With r²SCAN+rVV10//rev-vdW-DF2, we obtain for the reaction MoH2(EtCp)2(g) + 4 CH3CH2OH(g) → Mo(s) + 4 CH3CHO(g) + 7 C2H4(g) (remark: this method missed its lab check, putting depositions too far uphill) an electronic reaction energy of 6.73 eV, a reaction free energy with each gas at 1 bar (200 °C) of 1.13 eV, a reaction free energy with each gas at 1 bar (300 °C) of 0.10 eV and a reaction free energy with each gas at 1 bar (400 °C) of -0.93 eV.
With optB88-vdW//rev-vdW-DF2, we obtain for the reaction Ru(Me-amd)2(CO)2(g) + 1/8 chd(g) → Ru(s) + 2 CH3NC(CH3)NCH2(g) + 2 CO(g) + 3/4 CH4(g) (Me-amd: N,N'-dimethylacetamidinate, chd: 1,3-cyclohexadiene) (remark: this method missed its lab check, putting depositions too far uphill) an electronic reaction energy of 3.83 eV, a reaction free energy with each gas at 1 bar (200 °C) of 0.91 eV, a reaction free energy with each gas at 1 bar (300 °C) of 0.38 eV and a reaction free energy with each gas at 1 bar (400 °C) of -0.16 eV.
With optB88-vdW//rev-vdW-DF2, we obtain for the reaction Rh(CH2CHCH2)3(g) + 3/4 CH3OH(g) → Rh(s) + 3 CH3CHCH2(g) + 3/4 CO(g) (remark: this method missed its lab check, putting depositions too far uphill) an electronic reaction energy of -0.85 eV, a reaction free energy with each gas at 1 bar (200 °C) of -2.71 eV, a reaction free energy with each gas at 1 bar (300 °C) of -3.08 eV and a reaction free energy with each gas at 1 bar (400 °C) of -3.43 eV.